Calculated properties

According to transition-state theory on rev-vdW-DF2//r2SCAN+rVV10, the reaction HfCp(NMe2)3 → Hf(C5H5)(NMe2)2* + NMe2* (HfCp(NMe2)3 = (cyclopentadienyl)tris(dimethylamido)hafnium) at a full inhibitor layer of 1-hexyne (bound by BuCCH → C6H9* + ½ H2; 6.3 per nm²), less one molecule per cell, on pristine Ru(0001) (at a gas pressure of 10 Pa, in a 1.57 nm² simulation cell) (remark: not checked against measurements; a structure isn't fully relaxed; a surface atom is drawn up, over an unknown barrier; from a constrained structure, not a true saddle; the final products' energy is unknown; with estimated vibrations) has a lg(r_net / s⁻¹) per site, competing pathways excluded, T = 150 °C of -85.5, a lg(r_net / s⁻¹) per site, competing pathways excluded, T = 250 °C of -70.5 and a lg(r_net / s⁻¹) per site, competing pathways excluded, T = 350 °C of -60.3.

At the transition-state theory on ωB97M-V//r2SCAN+rVV10 level, the reaction O-H* + MoO2Cl2 → O-MoO2Cl* + HCl at a full inhibitor layer of butylphosphonic acid (bound by BuPO3H2 + OH* → PC4H10O3* + H2O; 3.4 per nm²) on amorphous SiO2 with 4.1 OH per nm² (1.45 nm² cell, gas at 10 Pa) (remark: not checked against measurements; an unconfirmed saddle; one patch of a glass that a learned potential made; the separated products may be too high; the slab has a lower form; with estimated vibrations) shows a lg(r_net / s⁻¹) per site, competing pathways excluded, T = 250 °C of -11.3, a lg(r_net / s⁻¹) per site, competing pathways excluded, T = 400 °C of -8.9 and a lg(r_net / s⁻¹) per site, competing pathways excluded, T = 550 °C of -7.3.

According to transition-state theory on optB88-vdW//r2SCAN+rVV10, the reaction MoO2(acac)2 → MoO(acac)2* + O* (MoO2(acac)2 = bis(acetylacetonato)dioxomolybdenum) at a full inhibitor layer of butanethiol (bound by BuSH → C4H9S* + ½ H2; 5.9 per nm²) on bare Mo(110) (1.54 nm² cell, gas at 10 Pa) (remark: not checked against measurements; from a constrained structure, not a true saddle; the final products' energy is unknown; with estimated vibrations) has a lg(r_net / s⁻¹) per site, competing pathways excluded, T = 150 °C of -60.9, a lg(r_net / s⁻¹) per site, competing pathways excluded, T = 250 °C of -50.3 and a lg(r_net / s⁻¹) per site, competing pathways excluded, T = 350 °C of -43.1.

According to transition-state theory on rev-vdW-DF2//r2SCAN+rVV10, the reaction O-H* + Hf(OtBu)4 → O-Hf(OtBu)3* + tBuOH (Hf(OtBu)4 = tetrakis(tert-butoxo)hafnium) at a full inhibitor layer of (dimethylamino)trimethylsilane (bound by SiMe3(NMe2) + H* → SiC3H9* + C2H7N; 2.5 per nm²), less one molecule per cell, on amorphous HfO2 with 6.7 OH per nm² (1.19 nm² cell, gas at 10 Pa) (remark: not checked against measurements; crowded by its periodic images; one patch of a glass that a learned potential made; with estimated vibrations) has a lg(r_net / s⁻¹) per site, competing pathways excluded, T = 150 °C of -13.7, a lg(r_net / s⁻¹) per site, competing pathways excluded, T = 250 °C of -12.4 and a lg(r_net / s⁻¹) per site, competing pathways excluded, T = 350 °C of -11.5.